Computed values

Formula; Space group; System; Functional; Remark; Result
tetragonal Ca1 Ir2 Sn2; P4/nmm; -; DFT-LDA; -; density of states within about 0.4 eV of the Fermi level 0.481 states/eV per atom
(100)-oriented D023 MgAg3 surface; I4/mmm; 6.1-Å-thick slab; r2SCAN meta-GGA; -; density of states within about 0.2 eV of the Fermi level 0.327 states/eV per atom
Ta2AuAl; P4mm; (110) surface, 4.0 Å film; HSEsol; -; computed band gap 0.00 eV
(100)-oriented tetragonal Ag1 Al1 Cd2 O4 surface; I-42m; 7.6-Å-thick slab; MACE-MPA-0 (machine-learned potential); -; surface energy 1.03 J/m2
cubic Cu4 In1 La1; F-43m; -; SCAN; -; energy of formation -0.25 eV/atom
CdSe; Fm-3m; Bi substituting for Se, 1 in 16; PET-OMat-S+D3(BJ) (machine-learned potential); -; substitution energy 2.16 eV
(001)-oriented orthorhombic Ca1 Cu1 O2 surface; Cmcm; 7.7-Å-thick slab; HSE06 hybrid DFT; doubtful: it includes the strain energy of another functional's geometry; surface energy 0.77 J/m2
hexagonal As1 B1 Nb2; P63/mmc; Sn(As), 1 out of 8; r2SCAN meta-GGA; -; "lattice constant a 3.387 Å; lattice constant c 12.16 Å; mean distance from the doped site to its 6 nearest neighbours 2.766 Å; change in volume per atom 1.286 %"